DFT results

Compound & Space group & Theory & Result \\
\hline
Ra2GdSbO6 & Fm-3m & r2SCAN & Sb–O nearest-neighbor distance 2.01 Å; Gd–O nearest-neighbor distance 2.28 Å; Ra–O nearest-neighbor distance 3.04 Å \\
Cd$_{5}$Ga$_{2}$Se$_{8}$ & I$\bar{4}$m2 & HSE06 & computed direct gap E$_{g}$^dir 1.78 eV; computed SOC-corrected band gap 1.65 eV; computed spin-orbit-corrected direct band-gap energy 1.65 eV \\
AmB$_{6}$Ba$_{2}$O$_{12}$ & R$\bar{3}$ & r2SCAN & 300 K effective density of valence-band states N$_{V}$ 2.3e+21 cm^-3; separation of the two highest valence bands in the VBM spin channel 0.00 eV \\
Co$_{4}$P$_{2}$Sc & P4$_{2}$/mnm & r2SCAN & worst-axis ρ$_{0λ}$ 32.3 ×10⁻¹⁶ Ω m² \\